Crystal, Space group, Case, Method, DOS within ~0.2 eV of E_F [states/eV per atom], Average Fermi velocity [10⁵ m/s]
Pt3Pd, I4/mmm, +1.5% biaxial strain in the (001) plane, LDA (VWN), 1.819, 2.977